We ran DD-r²SCANH with spin-orbit coupling on Li₂Sn₂O₅ (No. 12) and found that its theoretical band gap is 5.60 eV. We ran HSE06 hybrid DFT on Cs₂ZrI₃Cl₃ (No. 160) and found that its theoretical band gap is 3.00 eV. When CsRbP2H4 (Pm) is calculated with HSE06 hybrid DFT, the volume is 25.5 Å³/atom. We ran r2SCAN meta-GGA on ThMoCN₂ (No. 9) and found that its formation energy is -0.80 eV/atom. We ran r2SCAN meta-GGA on NaCa2Pd3H2 (P4/mmm) and found that its volume is 15.9 Å³/atom. We ran PBEsol with the coupling to phonons on ThCoBN (No. 129) and found that its Sommerfeld coefficient γ is 4.53 mJ/(mol K²). When ZrCl₄ (No. 29) is calculated with r²SCAN+rVV10, the magnetic moment is 0.00 μB/atom. When Fr2NaAlI6 (Fm-3m) is calculated with r²SCAN+rVV10, the magnetic moment is 0.00 μB/atom. When Rb2LiScF6 (P4/mmm) is calculated with r2SCAN meta-GGA, the formation energy is -3.55 eV/atom. We ran r2SCAN meta-GGA on YAl₂SbSe₆ (No. 6) and found that its electronic permittivity by r2SCAN is 7.09. When Pd4PtHgSe (P4/mmm) is calculated with r2SCAN meta-GGA, the share of sunlight that a flat surface absorbs is 36 %, the plasmonic quality −ε1/ε2 at 633 nm is 0.42, the reflectance at 633 nm is 62 %, the transmittance of daylight through a film 10 nm thick is 25 %, the contrast of the reflectance between polarisations at 633 nm is 1 points and the mean ε2 of the transitions between bands from 800 to 2500 nm is 56.7. We ran r2SCAN meta-GGA on Ti₄Rh₃ (No. 148) and found that its root-mean-square Fermi velocity is 2.30 10⁵ m/s. When TlBO3 (R-3c) is calculated with HSE06 hybrid DFT, the theoretical least direct gap is 2.79 eV. We ran RPBE against the same mixture on Li₈Ca₃MgF₁₆ (No. 129) (compare: mixture) and found that its energy in RPBE above the mixture of its competing phases is 21 meV per atom. We ran DFT (PBE) on NiIrZn₂ (No. 225) (compare: structure) and found that its band gap in PBE is 0.00 eV. When LiSbSe₂ (No. 15) is calculated with r²SCAN+rVV10, the formation energy is -0.72 eV/atom.